| Formula | Space group | Theory | Remark | Harmonic average of the effective mass of holes over crystal directions [m_0] |
|---|---|---|---|---|
| FrK₃Br₄ | Cmmm | DFT (PBEsol) | doubtful | 1.321 |
| MgAu2SiSSe3 | Cm | DFT (r2SCAN) | - | 0.502 |